Calculated properties

According to DFT-LDA, Mo4AlPt3 (Amm2) (remark: doubtful: it includes the strain energy of another functional's geometry) has a formation energy of -0.30 eV atom⁻¹.
According to r2SCAN meta-GGA, NbMo2 (Cmcm) (at 4 GPa) has a cell volume per atom of 16.1 Å³/atom.
According to DFT-LDA, NaLaYAg (P4mm) has a near-Fermi-level density of states (DOS, window half-width ≈ 0.2 eV) of 0.967 states/eV per atom.
According to r2SCAN meta-GGA, SrCdO₂ (P3₁21) (remark: doubtful) has a harmonic average of the effective mass of holes over crystal directions of 4.138 m_e.
At the HSE06 hybrid DFT level, Hf₃NbBi₂P₂ (P3m1) shows a cell volume per atom of 20.6 Å³/atom.
At the r2SCAN meta-GGA level, Mg2Zn2SnPbO8 (C2/m) shows a crystallographic density D_x of 6.358 g/cm^3, a mean nearest-neighbour distance of 2.028 Å, a unit-cell edge length a of 10.69 Å, a lattice constant b of 6.060 Å, a c of 6.330 Å and a β (conventional cell) of 126.2 °.
According to AM05, BaYF₅ (P4/mmm) ((001) in-plane biaxial strain of -1.5%) has a calculated bandgap energy of 6.59 eV.
According to PET-OMAD-S (machine-learned potential), La2ZrN3 (P-3m1) has a formation energy of -1.41 eV atom⁻¹.
According to PBEsol+U, Cu2NiPbO4 (P2/m) (on the lattice of Cu2NiSnO4) has a net magnetic moment μ of 0.25 Bohr magnetons per atom.
According to r2SCAN meta-GGA, Ti₂WAl₃ (Cmmm) has a cell volume per atom of 15.6 Å³/atom.
At the PET-OMAD-S+D3(BJ) (machine-learned potential) level, MgCdSe₂ (R3m) shows a mean phonon thermal conductivity κ_ph at a temperature of 300 K of 4.119 W/m·K, a phonon thermal conductivity perpendicular to the c-axis at 300 K of 4.234 W/m·K, a κ_L along the c axis at 300 K of 3.889 W/m·K and an average κ_L at 300 K (isotopically pure) of 4.199 W/m·K.
According to DFT (PBEsol), KBeP (P6₃/mmc) has a conduction-band effective mass of 0.42 m_e.
At the HSE12s+SOC level, Hf₃S (R3̄c) shows a near-Fermi-level density of states (DOS, window half-width ≈ 0.2 eV) of 0.474 states/eV per atom.
At the optB88-vdW level, TaHfMo₄ (P3̄m1) shows a near-Fermi-level density of states (DOS, window half-width ≈ 0.2 eV) of 0.703 states/eV per atom.
At the r²SCAN+D3(BJ) level, ZrTiTe₄ (C2/m) (pressurized to 3 GPa) shows a cell volume per atom of 26.7 Å³/atom.
According to DFT-LDA, Sc₂O₂Te (P3̄m1) has a near-Fermi-level density of states (DOS, window half-width ≈ 0.2 eV) of 0.139 states/eV per atom.